Compound & Symmetry & Case & Theory & Remark & Result \\
\hline
amorphous indium-gallium oxide (2:1 In:Ga) & - & Ga atom (bonded to 5 O; 2.95 Å from the defect) at interstitial H (charge -1; as H on metal; nearest metals In at 2.0 Å, In at 2.0 Å, Ga at 3.0 Å, Ga at 3.2 Å and In at 3.5 Å) & LAK on r2SCAN geometries & such values missed their lab check; a learned potential made the glass; usually not the lowest form at this charge; includes a lasting rearrangement of the glass & C_Q(⁷¹Ga) -28.5 MHz \\
O vacancy near the interface of SiO₂ on a Si₀.₅Ge₀.₅(001) layer strained to the Si lattice & - & a-SiO₂ side, 0.4 Å from interface 1, site with 2 Si nearest neighbors & hybrid DFT (HSE06) & one site in one model; this method missed its lab check & isotropic part of the 29Si hyperfine tensor at the atom with the largest spin, charge state +1 -431.5 MHz \\
Mo(110) slab with a p(2×1) array of O adatoms in threefold-coordinated hollows (½ monolayer) & - & Co atom (in C12H10Co2O6; bonded to 6 C and Co) of reacted dicobalt hexacarbonyl tert-butylacetylene (rearranged), 0.55 nm⁻² coverage & r2SCAN+rVV10 & other products may be lower & minimum bond distance r_min(Co–C) 1.76 angstrom; maximum Co–C bond length 2.19 angstrom; internuclear distance of the cobalt-cobalt bond 2.55 angstrom; vertical position with respect to the top non-H surface atom prior to adsorption 2.9 angstrom \\
Si0.5Ge0.5(100), with OH on each dimer's Si and H on its Ge, on alternate sides of the row & - & Mo atom (in F6Mo; bonded to 6 F, and to Ge of the surface) of reacted MoF6 (split into F5Mo (on Ge) and F (on Si)), coverage 0.82 per nm² & r2SCAN ΔSCF on r2SCAN+rVV10 geometries & not checked against measurements; one random arrangement of the alloy; other products may be lower; less sure, as electrons probably drifted into a level that the hole pulls down; functionals disagree widely; less sure for a transition metal in a compound & Mo 3d5/2 binding energy shift relative to Mo bonded to 6 F in gas-phase MoF₆ -7.61 eV; screening contribution to the Mo 3d5/2 binding energy shift with respect to Mo bound to 6 F atoms in gaseous MoF₆ -4.49 eV \\
luzonite Ga₀.₇₅Al₀.₂₅As & P4̄3m, No. 215 & Au interstitial defect (Auᵢ), ordered alloy & r2SCAN with HSE06 band edges & a lower state may be missing & zero-phonon energy for hole capture at a centre of charge -1 0.97 eV; relaxation energy E_rel (hole capture, initial charge -1) 0.25 eV; free-to-bound emission linewidth at 300 K (hole capture in charge state -1) 0.27 eV \\
amorphous 3:2:1 indium-gallium-zinc oxide & - & Ga atom (bonded to 4 O; 3.89 Å from the defect) at an O vacancy (charge 0; the missing O was bonded to 1 In, 1 Ga and 2 Zn; nearest metals In at 1.7 Å, Zn at 1.9 Å, Zn at 2.2 Å, Ga at 2.6 Å and In at 3.6 Å) & DFT (r2SCAN) & such values missed their lab check; a learned potential made the glass; includes a lasting rearrangement of the glass & C_Q(⁷¹Ga) 13.0 MHz; electric-field-gradient (EFG) asymmetry η 0.15 \\
Sn(NMe2)4 adsorbed on bare Cu(100) & - & coverage 0.99 per nm², reacted: split into SnC6H18N3 (on Cu) and C2H6N (on Cu), 1 Sn-N bond opened & rev-vdW-DF2 & the same calculation in r2SCAN+rVV10 missed its lab check; other products may be lower & reactive adsorption energy from the gas (negative if exothermic) -2.97 eV \\
amorphous 4:1:1 indium-gallium-zinc oxide & - & Zn atom (neighbours O at 1.97, 2.09, 2.12 and 2.21 Å; H at 1.64 Å; nearest metal In at 2.79 Å; 1.64 Å from the defect) at interstitial H (charge -1; as H on metal; nearest metals Zn at 1.6 Å, In at 1.9 Å, Ga at 2.8 Å, In at 2.9 Å and Ga at 3.0 Å) & HSE06 ΔSCF on r2SCAN geometries & not checked against measurements; a learned potential made the glass; usually not the lowest form at this charge; includes a lasting rearrangement of the glass; without the cell's charged background, about 0.2 eV higher per unit of positive charge & ΔEB(Zn 2p) with respect to the pristine-film Zn average 0.27 eV \\
amorphous gallium-zinc oxide (5:1 Ga:Zn) & - & O atom (bonded to 3 Ga; 3.35 Å from the defect) at an O vacancy (charge 0; the missing O was bonded to 3 Ga; nearest metals Ga at 1.5 Å, Ga at 1.7 Å, Ga at 2.4 Å, Ga at 3.1 Å and Ga at 3.4 Å) & DFT (r2SCAN) & such values missed their lab check; a learned potential made the glass & C_Q (e²qQ/h) of ¹⁷O 5.84 MHz; electric-field-gradient (EFG) asymmetry η 0.51 \\
cubic Y₂O₃ & Ia3̄, No. 206 & substitutional Al impurity at the Y site (Al_Y), charge state +1, slightly distorted from C2 to C1 symmetry & DFT (r2SCAN) & - & ⟨d(Al–O)⟩ over 4 O neighbors of the defect Al 1.852 angstrom; total spin magnetic moment 1 μ_B \\
adsorbate-free W (110) facet & - & C atom (in C8H10O2Ru; bonded to 3 C and Ru; one of 2 alike) of the adsorbed product of the step Ru(dmbd)(CO)3 → Ru(dmbd)(CO)2* + CO* (dmbd = 2,3-dimethylbutadiene), 0.88 nm⁻² coverage & PBEsol ΔSCF on r2SCAN+rVV10 geometries & not checked against measurements; the product may have lower forms; a charge-transfer final state, so the main line may lie higher & core-level C 1s binding-energy shift (relative to C bonded to 3 C and Ru in gaseous Ru(dmbd)(CO)3, after adding the adsorbate-free surface's work function) -1.39 eV \\
4H-SiC & - & substitutional vanadium impurity at the Si site, 4H polytype, charge -1, spin 1, on the quasi-cubic site of Si, about C3v symmetry, nucleus: C with 4 Si at 1.90 to 1.91 Å, 3.06 Å from the atom with the most spin & hybrid DFT (HSE06) & - & ¹³C Fermi contact term a -0.72 MHz; anisotropic ¹³C HFC A_aniso (A∥ = A_iso + 2A_aniso) 0.67 MHz; atomic spin population (Voronoi partitioning) -0.002 electrons; l = 1 component of the spin population in the atom's PAW sphere -0.002 electrons \\